Simulation summary

According to r²SCAN, orthorhombic hafnium titanium copper telluride HfTi5CuTe2 [Amm2] has a mean distance from Ti to its 11 nearest neighbours of 2.972 Å.

According to r²SCAN, TiNb3Ir4Co4 [Imm2] has a mean distance from Ti to its 11 nearest neighbours of 2.648 Å.

At the r²SCAN level, TaTi2Cr3P3 [Amm2] shows a mean distance from Ti to its 11 nearest neighbours of 2.660 Å.

According to GGA-PBEsol, monoclinic intermetallic Zr2TiPt2Ni [P21/m] has a mean distance from Ti to its 11 nearest neighbours of 2.915 Å and a mean distance from Zr to its 11 nearest neighbours of 2.956 Å.